Calculated properties

* zincite (ZnO), (Na_{Zn} + Li_{Zn}) complex, charge -1, spin 1/2, about C1 symmetry, nucleus: Zn with 4 O at 1.95 to 1.99 Å, 4.7 Å from the atom with the most spin: DD-PBE0 on HSE06 geometries quadrupole coupling eQVzz/h of ⁶⁷Zn -5.57 MHz, net spin on the atom (in its Voronoi cell) 0.004 electrons